Simulation summary

* Cu at the Σ3 (112)[1-10] symmetric tilt grain boundary in bcc W, one solute atom per 0.74 nm²: r²SCAN (remark: not checked against measurements) segregation energy to the free surface, referenced to a substitutional solute in bulk W, without solute migration to another surface site after cleavage (negative favours segregation) -1.46 eV